Simulation summary

Compound, Space group, System, lab value, Functional, Result
Sr6SiO8, Fm-3m, -, -, PBEsol, computed smallest direct gap 1.858 eV
Mg3Zn2Se2Te3, R3m, -, -, DD-RSH-CAM, computed smallest direct gap 2.408 eV
rhombohedral KInC2O6, #148, "+1.6% biaxial strain parallel to (0001), zero out-of-plane strain", -, evGW0@r2SCAN, computed smallest direct gap 7.380 eV
FrAuS, Cmcm, -, -, HSE06, computed smallest direct gap 2.283 eV
Sn2GeSi5, P-42m, -, -, HSE06, computed smallest direct gap 0.872 eV; hole mass (harmonic mean over directions) 0.162 m_e; shear modulus (Hill average) 52.28 GPa; Young's modulus (Hill average) 127.7 GPa; elastic constant C11 127.9 GPa; elastic constant C12 49.94 GPa
rhombohedral ZnAlPS, #160, -, -, HSE06, computed smallest direct gap 3.123 eV
orthorhombic strontium dioxide, #71, using the CaO2 cell parameters, -, HSE06, computed smallest direct gap 4.427 eV
monoclinic indium sesquioxide, #12, -, In2O3 (Ia-3): band gap 2.7 eV, HSE06, computed smallest direct gap 2.594 eV
tetragonal Li2MgPbSe4, #82, -, -, PBEsol, computed smallest direct gap 0.992 eV
triclinic CsTlCu2Br3Cl, #1, under biaxial strain of -1.2% in the (001) plane, -, LDA, computed smallest direct gap 2.533 eV
tetragonal Cs2N3Br, #127, -, -, HSE06, computed smallest direct gap 5.190 eV
tetragonal NaBaAgPbSe4, #82, -, -, optB88-vdW, computed smallest direct gap 0.508 eV